DFT (PBEsol) predicts that ZrTi₂Pt₄Si₄ [#44] has a bulk modulus B0 of 200 GPa.
HSE06 hybrid DFT gives Zr₂Nb₂CN [#99] a bulk modulus B0 of 201 GPa.
MACE-MPA-0 (machine-learned potential) gives Ru₃Co₂Rh₃ [#25] a bulk modulus B0 of 264 GPa.
MACE-MPA-0 (machine-learned potential) gives Mg₄Pd₆BiSb [#12] a bulk modulus B0 of 90 GPa.
SevenNet-l3i5 (machine-learned potential) gives Ni₁₂AlAgCu₂ [#2] a bulk modulus B0 of 194 GPa.
MACE-MPA-0 (machine-learned potential) predicts that Cu₂ZnIn₂Se₄S [#8] has a bulk modulus B0 of 55 GPa.
DFT (PBEsol) predicts that Cs₃Ag₃As₂ [#166] has a bulk modulus B0 of 22 GPa.
PET-MAD-S 1.6 (machine-learned potential) gives Zr2Zn2GaAl [P-6m2] a bulk modulus B0 of 104 GPa.